DFT results

orthorhombic GaInSSe [Pmn21], +2% (001) biaxial strain
functional: PBEsol
remark: doubtful: it relaxed to a cell whose proportions differ from the given one's by over 8%
electron effective mass: 0.24 electron masses

orthorhombic NiIrZr2 [Amm2]
functional: r²SCAN
density: 10.21 g/cm³
mean distance to the nearest neighbour: 2.722 Å
lattice constant a: 4.184 Å
lattice constant b: 3.344 Å
lattice constant c: 10.07 Å
mean distance from the Ir site to its 9 nearest neighbours: 2.759 Å

Ag2MgCl2Br2 [Cmmm]
functional: PBEsol
volume: 23.6 Å³ per atom

tetragonal TaAsSe [P4/nmm]
functional: HSE06
remark: doubtful: it includes the strain energy of another functional's geometry
formation energy: -0.27 eV per atom

monoclinic Bi2Sc6SbTe3 [C2/m], -3% (001) biaxial strain
functional: r²SCAN
density of states within about 0.4 eV of the Fermi level: 0.534 states/eV per atom
energy relative to the unstrained cell: 14.92 meV/atom
mean in-plane stress, positive in tension: -3.102 GPa

CrFeIr2 [Pmmm]
functional: LDA
formation energy: -0.13 eV per atom

Sc2GeS4 [Fd-3m], on the lattice of Sc2GeSe4
functional: HSE06
calculated band gap: 2.13 eV

trigonal PtSnHfSe6 [P3m1]
functional: vdW-DF3-opt2
remark: doubtful: the gap is so narrow that the bands may be crossed or inverted
calculated band gap: 0.04 eV

Sc3GaAl2N6 [Cm], -1.6% uniaxial strain along [001]
functional: AM05
calculated smallest direct gap: 2.729 eV

tetragonal PdAu5 [P4/mmm]
functional: r²SCAN
density: 17.68 g/cm³
mean distance to the nearest neighbour: 2.857 Å
lattice constant a: 2.925 Å
lattice constant c: 11.98 Å
mean distance from the Au site to its 12 nearest neighbours: 2.901 Å

tetragonal Ru6TiScB [P42/mmc]
functional: r²SCAN
formation energy: -0.30 eV per atom

monoclinic Sn3CaSr2O9 [Pm]
functional: PBEsol
electron effective mass: 0.41 electron masses